DFT results

Crystal  Symmetry  Case  Functional  Result
Ba7FeB6O18(001)  #2  outermost layer Ba, subsurface 3 O, from the bulk band edges  hybrid DFT (HSE06)  ionisation energy 4.66 eV
caesium difluorophosphate  #62  neutral O-site vacancy (V_O), O-rich  DFT (r2SCAN)  E_form 3.99 eV
scheelite-type ZnCaF4  -  -  DFT (r2SCAN)  calculated band gap 6.05 eV
PtMgSi(100)  #62  outermost layer a half layer of Mg, subsurface a half layer of Mg and Pt  DFT (r2SCAN)  workfunction 3.43 eV